DFT results

formula  space group  system  method  remark  result
glassy InGaZnO₄  -  O atom (bonded to 1 In, 1 Ga and 1 Zn at 1.84 to 2.01 Å), defect-free quenched configuration #4  DFT (r2SCAN)  such values missed their lab check; a learned potential made the glass  C_Q(¹⁷O) 4.89 MHz; ηQ 0.55
amorphous HfO₂ with 6.7 OH per 100 Å² of surface  -  reaction [C2H5O]* + HfCp(NMe2)3 → NMe2* + [C2H5O]Hf(C5H5)(NMe2)2 (HfCp(NMe2)3 = (cyclopentadienyl)tris(dimethylamido)hafnium) at a full inhibitor layer of ethanol (bound by EtOH + OH* → C2H5O* + H2O; 5.9 per nm²), 1.19 nm² periodic slab model  ωB97M-V//r2SCAN+rVV10  not checked against measurements; a higher saddle may lie on the way; from a constrained structure, not a true saddle; one patch of a glass that a learned potential made; the constraint may raise the top  ETS relative to the separated reactants 2.22 eV; activation energy Ea referenced to the adsorbed state 3.11 eV
near-surface diffusion of H deeper into Al/Rh-terminated RhAl(110)  -  adsorbed hydrogen at 10.6 atoms per nm² (8 per cell), only the most loosely bound atom leaving the adlayer, from its most favorable surface site to its most favorable site at most 2.15 Å below the surface  r2SCAN+rVV10 on rescaled rev-vdW-DF2 geometries  not checked against measurements  overall activation energy (no ZPE) 1.23 eV
V_O with 2 added Cl near the a-Al₂O₃/a-InGaZnO₄ interface  -  at a depth of 0.6 Å in amorphous Al₂O₃ from interface 1  hybrid DFT (HSE06)  one site in one model  net spin polarization N↑ − N↓ in charge state +1 1 Bohr magnetons; maximum Hirshfeld spin moment on a single atom (O), charge state +1 0.55 Bohr magnetons
an isolated pair of neutral Mn and Pd atoms  -  lowest electronic state found, positive if the Pd end is positive  scalar-relativistic r2SCAN  -  μ at 1.2 Å separation 0.06 D; μ at 1.3 Å separation -0.04 D; μ at 1.4 Å separation -0.63 D; μ at 1.5 Å separation -0.90 D; μ at 1.6 Å separation -0.92 D; μ at 1.8 Å separation -0.76 D
TiAl  P4/mmm, #123  suspended 0.85 nm diameter [100]-oriented nanowire, indices of the four-atom cell, 14 atoms per repeat, as Al7Ti7  PBEsol on rescaled r2SCAN geometries  -  N(EF) 0.594 states/(eV atom)
an antiparallel bilayer of PtS2 sliding from AbC AcB to AbC BaC stacking  -  at -4% biaxial strain, sites lettered from the bottom, anions in capitals  optB86b-vdW  not checked against measurements; sensitive to the choice of valence shells  energy per unit length of a shear soliton (FK model) 0.769 eV/nm; tensile domain wall energy γDW from the Frenkel-Kontorova model 1.356 eV/nm; tensile domain wall thickness in the FK model 5.49 nm
thermal Ir ALD on Ir(111) (Ir(Me-amd)(CO)₂ + (CH₃)₂NNH₂)  -  doses: 10 Pa for 2 s then 100 Pa for 10 s, with 5 s purges, Me-amd: N,N'-dimethylacetamidinate  a mean-field microkinetic model on rev-vdW-DF2 (worse than guessing on published processes)  this model missed its lab check; the model has no sink for the precursor's carbon, so any that stays limits growth; by-products leave only because the model's crowding weakens their binding; unlimited, CVD-like growth from an endless supply of gas, with solid C favoured  net GPC (Ir, 400 °C) 180 atoms/nm²
gaseous HfMe3  -  name: trimethylhafnium  ωB97M-V//ωB97X-D3(BJ)  -  contribution of hafnium 5d atomic orbitals to the molecular orbital holding the excess electron in the relaxed anion 53 %; contribution of hafnium 6s atomic orbitals to the molecular orbital holding the excess electron in the relaxed anion 30 %; fraction of the relaxed anion's excess-electron orbital outside the occupied free-atom shells 10 %; root-mean-square orbital radius r_rms of the excess electron (relaxed anion) 2.5 Å
a bilayer of α-In2Se3-type Ga2Se3 (fourfold side down) on α-In2Se3-type Ga2Se3 (fourfold side up) sliding from AcBbA BcCaB to AcBbA CaAbC stacking  -  sites lettered from the bottom, anions in capitals  DFT-LDA  the same calculation in r2SCAN+rVV10 missed its lab check  shear domain wall thickness in the FK model 4.03 nm
amorphous mixed oxide of indium, gallium and zinc in the atomic proportions 1:1:2  -  Zn atom (neighbours O at 1.89, 1.94, 2.03 and 2.22 Å; nearest metal Ga at 3.22 Å; 2.47 Å from the defect) at interstitial H (charge +1; as a hydroxyl; nearest metals In at 2.5 Å, Zn at 2.5 Å, Zn at 2.5 Å, Ga at 2.9 Å and In at 3.2 Å)  LAK ΔSCF on r2SCAN geometries  not checked against measurements; a learned potential made the glass; without the cell's charged background, about 0.2 eV higher per unit of positive charge  Zn 2p core-level binding energy shift relative to the Zn average in the defect-free film 0.59 eV
dissociative electron attachment to gas-phase SnF₂I yielding I⁻ and SnF₂  -  -  ωB97M-V//ωB97X-D3(BJ)  not checked against measurements  reaction threshold energy from thermochemistry at 0 K -2.48 eV
reaction MoCl₅(g) + 5/2 HCHO(g) → Mo(s) + 5/2 CO(g) + 5 HCl(g), per Mo atom deposited  -  -  rev-vdW-DF2  this method missed its lab check, putting depositions too far uphill  reaction energy without zero-point or thermal corrections 1.70 eV; Gibbs free energy of reaction at 200 °C and 1 bar partial pressure of each gas -1.22 eV; Gibbs free energy of reaction at 300 °C and 1 bar partial pressure of each gas -1.74 eV; Gibbs free energy of reaction at 400 °C and 1 bar partial pressure of each gas -2.26 eV
gas-phase silylation TS for MoO₂Cl₂ + SiH₂Cl₂ → MoO₂(SiHCl₂)Cl + HCl  -  singlet reaction channel  ωB97X-D3(BJ)  -  length of the forming H–Cl bond 1.43 Å; Mayer bond order of the forming H-Cl bond 0.58
protolysis reaction NbCl₅(g) + CH₃CH(CH₃)OH(g) → Nb(CH₃CH(CH₃)O)Cl₄(g) + HCl(g)  -  -  ωB97X-D3(BJ)  -  r(Nb–Cl) of the reacting bond in the first reactant 2.30 Å; Mayer bond order of the reacting Nb-Cl bond in the first reactant 1.13; Hirshfeld charge of Nb in the first reactant 0.74 e; reacting H-O bond distance in reactant 2 0.96 Å; MBO of the reacting H–O bond in reactant 2 0.98
organosilicate glass (SiCOH) with two methyl groups to three Si (modelled as Si27C18O45H54)  -  reaction Si-CH3 + H2 → Si-H + CH4 of one molecule with one Si-CH3 bond, at one 1.84 Å bond picked as typical, with the attacked Si bonded to 3 O and 1 C, and the leaving C to 3 H and 1 Si at angles of 110°, 110° and 111° to the bond  PBE0-D3(BJ) on r2SCAN+rVV10 geometries  the glass is a bond-switching model  theoretical zone-centre energy gap of the cell prior to the molecule's arrival 7.97 eV; theoretical band gap Eg of the simulation cell (Γ point, pre-reactive complex) 7.99 eV; theoretical HOMO–LUMO gap of the transition-state cell at Γ 6.29 eV; theoretical zone-center band gap of the reacted supercell 8.02 eV